compound & case & theory & remark & result \\
\hline
the reaction SiH2OC(CF3)(CHC(CF3)(O))* → hfac* + SiH2* on Ir(211) & hfac: hexafluoroacetylacetonate & optB88-vdW//rev-vdW-DF2 & not checked against measurements; a pose with a barely broken bond is lower & reaction energy E_rxn, non-interacting separate adsorbates 0.01 eV \\
silicon (100) surface, 2×1 dimer reconstruction, with one hydrogen atom on each dimer atom & reaction Ru(PhEt)(Et-chd) → Ru(PhEt)* + Et-chd (Ru(PhEt)(Et-chd) = (1-ethyl-1,4-cyclohexadiene)(ethylbenzene)ruthenium), 1.18 nm² cell & ωB97M-V//r2SCAN+rVV10 & not checked against measurements; other bonds change too & reaction energy including product desorption, relative to the separated reactants -0.77 eV \\
bare Cu(111) surface & reaction Ru(dmbd)(CO)3 → Ru(dmbd)(CO)2* + CO* (Ru(dmbd)(CO)3 = tricarbonyl(2,3-dimethylbutadiene)ruthenium) at a full inhibitor layer of ethanol (bound by EtOH → C2H5O* + ½ H2; 4.7 per nm²), less one molecule per cell,, 1.48 nm² cell & r2SCAN+rVV10 & not checked against measurements; the inhibitors move aside, over an unknown barrier & energy of the adsorbed products relative to the separated reactants -0.32 eV \\
CH4* ⟶ CH3* + H* at the Al-terminated (110) facet of γ-phase TiAl & - & RPBE//rev-vdW-DF2 & not checked against measurements & reaction energy E_rxn, non-interacting separate adsorbates 0.36 eV \\
a-SiO2 (4.1 OH/nm²) & reaction O-H* + PCl3 → O-PCl2* + HCl, 1.45 nm² cell & r2SCAN+rVV10 & not checked against measurements; one patch of a glass that a learned potential made; the slab has a lower form & energy of the adsorbed products relative to the separated reactants -0.48 eV; reaction energy including product desorption, relative to the separated reactants -0.09 eV; desorption energy E_des of the gas-phase product 0.39 eV \\
otherwise H-covered Si(001)-2×1 & reaction BH2* + H* → BH* + H2(g) (elimination from an adsorbed fragment; the group's H leaves with the other site's H) at the two atoms of one dimer (Ge-BH2 and Ge-H), 2.36 nm² cell & ωB97M-V//r2SCAN+rVV10 with a CCSD(T) cluster correction & not checked against measurements; other bonds change too; the initial surface has a lower form; the surface rearranged as it relaxed & reaction energy with products at infinite separation 1.26 eV; reaction energy to the adsorbed products, before desorption 1.23 eV \\
loss of one H atom from adsorbed BH3 to the Mo(110) surface, leaving BH2* and H* & - & optB88-vdW//rev-vdW-DF2 & not checked against measurements & reaction energy E_rxn, non-interacting separate adsorbates -0.17 eV \\
*CH3 decomposition to *CH2 + *H over Rh(111) already covered by 6.0 CH3/nm² & 1.01 nm² cell & RPBE//rev-vdW-DF2 & not checked against measurements; the search may have missed a lower arrangement of the layer & reaction energy E_rxn, non-interacting separate adsorbates -0.27 eV \\
reaction B2* → 2 B* on Si-terminated MnP-type RhSi(011) (axes b < a < c) & - & optB88-vdW//rev-vdW-DF2 & not checked against measurements & reaction energy E_rxn, non-interacting separate adsorbates 0.84 eV \\
*CH2NH → *CH2N + *H on the Ni/Si-terminated NiSi(111) facet & - & RPBE//rev-vdW-DF2 & not checked against measurements & reaction energy E_rxn, non-interacting separate adsorbates -0.04 eV \\
reaction cyclo[C(C)CCHC(CC)CHCH]* → CCHC(CC)CHCHCC* on Ru(0001) precovered with 9.8 O per nm² & 1.02 nm² cell & r2SCAN+rVV10//rev-vdW-DF2 & not checked against measurements; the layer rearranges into a higher form than its reference, and a lower one may exist; an adsorbed state may be short-lived & reaction energy E_rxn, non-interacting separate adsorbates 0.37 eV \\
the reaction Ti(N(CH3)2)2(NH)* → Ti(N(CH3)2)2* + NH* on N/Ti-terminated TiN(100) & - & rev-vdW-DF2 & this method puts whole depositions too far uphill & reaction energy E_rxn, non-interacting separate adsorbates 2.02 eV \\
bare W(110) surface & reaction [CH2O]* + Hf(MeCp)2Me(OMe) → Me* + [CH2O]Hf(MeCp)2(OMe)* (Hf(MeCp)2Me(OMe) = methoxo(methyl)bis(methylcyclopentadienyl)hafnium) at a full inhibitor layer of trimethoxy(propyl)silane (bound by Si(nPr)(OMe)3 → SiC5H13O2* + CH2O* + ½ H2; 2.0 per nm²), 1.48 nm² cell & optB88-vdW//r2SCAN+rVV10 & not checked against measurements & energy of the adsorbed products relative to the separated reactants -0.21 eV \\
elementary step (CH3)3CN* + * → CH3C(CH2)(CH3)N* + H* on tetragonal MoSi2(112) with Si termination & - & r2SCAN+rVV10//rev-vdW-DF2 & not checked against measurements; the surface itself rearranges & reaction energy E_rxn, non-interacting separate adsorbates -0.52 eV \\
*AlCl3 → *AlCl2 + *Cl on RuAl(100) (Al-terminated) & - & r2SCAN+rVV10//rev-vdW-DF2 & this method puts whole depositions too far uphill & reaction energy E_rxn, non-interacting separate adsorbates 0.65 eV \\
TiO2 (amorphous) & reaction Ti-O + NH3 → Ti-NH2 + H-O of one molecule with one Ti-O bond, at one 1.92 Å bond picked for a low transition state, with the attacked Ti bonded to 5 O, and the leaving O to 3 Ti at angles of 105° and 114° to the bond & r2SCAN+rVV10 & this method missed its lab check on reaction energies; a learned potential made the glass; other bonds change too; the search is unsure in glasses with a metal; the attacked bond doesn't fully break & net reaction energy E_rxn (reference: molecule in vacuum and empty glass matrix, negative values favorable) 0.05 eV \\
the reaction CHNCH* → HCN* + CH* on Al/Ir-terminated IrAl(110) & - & optB88-vdW//rev-vdW-DF2 & not checked against measurements & reaction energy E_rxn, non-interacting separate adsorbates 0.58 eV \\
reaction SiH3Cl(a) → SiH2Cl(a) + H(a) on IrSi(011), Si termination, b < a < c axis convention & - & optB88-vdW//rev-vdW-DF2 & not checked against measurements & reaction energy E_rxn, non-interacting separate adsorbates -1.39 eV \\
F-covered monoclinic ZrO2(-111), 18.0 F atoms/nm² & ligand transfer F* + AlCl(CH3)2 → Cl* + AlF(CH3)2, which hands Cl to a top Zr atom (originally bonded to 5 F and 3 O), 1.33 nm² cell & ωB97M-V//r2SCAN+rVV10 & not checked against measurements; other bonds change too; the product has a lower form; the starting site has a lower form; the surface is metastable, as it has a lower form & reaction energy at infinite separation of both reactants and products 0.96 eV; desorption energy of the product molecule 2.42 eV \\
SiH2Cl2(ads) → SiH2Cl(ads) + Cl(ads) on TiSi(210) (Si termination, b < c < a setting) & - & r2SCAN+rVV10//rev-vdW-DF2 & not checked against measurements & reaction energy E_rxn, non-interacting separate adsorbates -0.29 eV \\
the reaction NHNH* → NHN* + H* on Pt(111) & - & RPBE//rev-vdW-DF2 & not checked against measurements & reaction energy E_rxn, non-interacting separate adsorbates -0.33 eV \\
a-SiN:H with 20 at.% H (Si44N62H26 model) & reaction Si-N + H2O → Si-OH + H-N of one molecule with one Si-N bond, at one 1.74 Å bond picked for a low transition state, with the attacked Si bonded to 4 N, and the leaving N to 1 H and 2 Si at angles of 115° and 124° to the bond & r2SCAN on r2SCAN+rVV10 geometries & the same calculation in r2SCAN+rVV10 missed its lab check on reaction energies; the glass is a bond-switching model; the attacked bond doesn't fully break & net reaction energy E_rxn (reference: molecule in vacuum and empty glass matrix, negative values favorable) -0.68 eV \\
clean (111)-oriented CoSi2 surface terminating in a silicon–cobalt–silicon triple layer & etch step XeF2(g) → F (on 1 Si) + XeF (on 1 Si) (XeF2 breaking its Xe-F bond), 1.10 nm² cell & rev-vdW-DF2//r2SCAN+rVV10 & not checked against measurements & ΔE_rxn (separated reactants → product) -2.70 eV \\
a-HfO2 (6.7 OH/nm²) & reaction [C2H5O]* + HfCp(NMe2)3 → NMe2* + [C2H5O]Hf(C5H5)(NMe2)2 (HfCp(NMe2)3 = (cyclopentadienyl)tris(dimethylamido)hafnium) at a full inhibitor layer of ethanol (bound by EtOH + OH* → C2H5O* + H2O; 5.9 per nm²), 1.19 nm² cell & r2SCAN+rVV10 & not checked against measurements; in the adsorbed product the ligand only bridges to the surface; one patch of a glass that a learned potential made & energy of the adsorbed products relative to the separated reactants 1.91 eV \\
otherwise clean Si(001)-(2×1) with one As substituent in the nearest equivalent top site unbonded to the site & reaction Cl* + H* → HCl(g) (recombinative desorption) at neighbouring atoms of two dimers in one row (Si-Cl and Si-H), 2.36 nm² cell & RPBE//r2SCAN+rVV10 & not checked against measurements & reaction energy with products at infinite separation 2.12 eV \\
CH3NH(ads) → CH3(ads) + NH(ads) on TaSi2(10-12) with Si termination & - & RPBE//rev-vdW-DF2 & not checked against measurements; the surface itself rearranges & reaction energy E_rxn, non-interacting separate adsorbates -0.55 eV \\
*CH3CH(CH3)NCH2 → *CH3CH(CH3)NCH + *H on the Al/Ni-terminated NiAl(110) facet & - & rev-vdW-DF2 & not checked against measurements & reaction energy E_rxn, non-interacting separate adsorbates -0.15 eV \\
SiF2N(CH3)2(ads) → N(CH3)2(ads) + SiF2(ads) on NbSi2(10-12) with Si termination & - & r2SCAN+rVV10//rev-vdW-DF2 & not checked against measurements & reaction energy E_rxn, non-interacting separate adsorbates 0.45 eV \\
amorphous MoO3 with 4.1 OH/nm² (model of the native oxide on Mo) & reaction MoCl5 → MoCl4* + Cl* at a full inhibitor layer of aniline (bound by aniline + OH* → C6H6N* + H2O; 2.7 per nm²), 1.46 nm² cell & rev-vdW-DF2//r2SCAN+rVV10 & not checked against measurements; one patch of a glass that a learned potential made & energy of the adsorbed products relative to the separated reactants -0.83 eV \\
MoBr2* → MoBr* + Br* on the Mo/N-terminated β-Mo2N(001) surface & - & r2SCAN+rVV10//rev-vdW-DF2 & this method puts whole depositions too far uphill & reaction energy E_rxn, non-interacting separate adsorbates 0.17 eV \\
a-Si3N4 with an areal density of 4.3 per nm² for NH2 and 4.3 per nm² for NH & reaction [C11H19O2]* + Ru(tmm)(CO)3 → [C11H19O2]Ru(tmm)(CO)2* + CO (Ru(tmm)(CO)3 = tricarbonyl(trimethylenemethane)ruthenium) at a full inhibitor layer of 2,2,6,6-tetramethyl-3,5-heptanedione (enol) (bound by Hthd + NH2* → C11H19O2* + NH3; 1.7 per nm²), less one molecule per cell,, 1.16 nm² cell & HSE06-D3(BJ)//r2SCAN+rVV10 & not checked against measurements; its edge-sharing tetrahedra may be unusually reactive; one patch of a glass that a learned potential made; the reference layer relaxed to a lower form; the slab has a lower form & energy of the adsorbed products relative to the separated reactants 1.19 eV; reaction energy including product desorption, relative to the separated reactants 1.21 eV \\
surface reaction Hf(NH2)Br(ads) → Hf(HBr)(NH)(ads) on HfN(100) with Hf/N termination & - & RPBE//rev-vdW-DF2 & this method puts whole depositions too far uphill; the program warned about an electronic state; a pose with a barely broken bond is lower & reaction energy E_rxn, non-interacting separate adsorbates 2.69 eV \\